## cubic BaSrCaFeSe₆ (space group F-43m, no. 216)
DFT (LDA) results
D(E) averaged from about 0.2 eV below to about 0.2 eV above EF: 0.867 states/eV per atom
spin polarisation near the Fermi level: -42.15 %
largest local spin magnetic moment μ_spin: 1.932 μ_B

## Ta2WRu (space group Fm-3m)
DFT (LDA) results
remark: doubtful: the average over energy may be far from the value at the Fermi level itself, and can even change the other way
D(E) averaged from about 0.2 eV below to about 0.2 eV above EF: 0.399 states/eV per atom

## trigonal Pb₂SnS₂Te (space group P-3m1, no. 164)
DFT-PBEsol results
C44: 49.54 GPa
ν (Hill average): 0.261
polycrystalline longitudinal sound velocity: 3.602 km s⁻¹
transverse sound velocity vt of the polycrystalline aggregate: 2.049 km s⁻¹
Debye temperature from elastic wave velocities: 225.3 K

## Cu2AgSbTe4 (space group C2/m)
DFT-HSE06 results
mean atomic volume: 25.6 Å^3/atom